Calculated properties

Formula & Case & Method & Remark & Result \\
\hline
free-standing 4-cation-layer film of hexagonal P-3m1 La2O3 with (10-10) faces & planes indexed in a 3.9 × 3.9 × 6.1 Å lattice, (2×1) surface mesh, loading of 2 HF/48 Å² on each face & r2SCAN+rVV10 & not checked against measurements & distance between cation planes 1 and 2, counting inward from the surface (average of top and bottom faces) 3.354 Å; distance between cation planes 2 and 3, counting inward from the surface (average of top and bottom faces) 3.432 Å \\
freestanding (010)-oriented nonpolar Pbcn ZrO2 thin film with a thickness of 6 cation layers & 2 adsorbed H2O per face per 26 Å² surface unit cell, indices based on a 5.0 × 5.6 × 5.2 Å unit cell & r2SCAN+rVV10 & not checked against measurements; the Pbcn crystal isn't quite a minimum; it may have no barrier to the lower form; only metastable & distance between cation planes 1 and 2, counting inward from the surface (average of top and bottom faces) 2.857 Å; distance between cation planes 2 and 3, counting inward from the surface (average of top and bottom faces) 2.837 Å; distance between cation planes 3 and 4, counting inward from the surface (average of top and bottom faces) 2.832 Å \\
unsupported orthorhombic SnO2(110) film (α-PbO2 type, Pbcn, 2 cation layers) & Miller indices referred to a 4.7 × 5.7 × 5.2 Å cell, clean surface & r2SCAN+rVV10 & not checked against measurements & distance between cation planes 1 and 2, counting inward from the surface (average of top and bottom faces) 3.580 Å \\
freestanding (0001)-oriented film of wurtzite ZnO (P63mc, 6 cation layers thick) & 2×2 supercell, 2 OH⁻ adsorbed on the positive surface and as many H⁺ on the negative surface per 36 Å² cell & r2SCAN+rVV10 & not checked against measurements & interlayer spacing between cation layers 1 and 2 (numbered from the positively polarized surface) 2.623 Å; interlayer spacing between cation layers 2 and 3 (numbered from the positively polarized surface) 2.604 Å; interlayer spacing between cation layers 3 and 4 (numbered from the positively polarized surface) 2.609 Å; interlayer spacing between cation layers 4 and 5 (numbered from the positively polarized surface) 2.609 Å; interlayer spacing between cation layers 5 and 6 (numbered from the positively polarized surface) 2.615 Å \\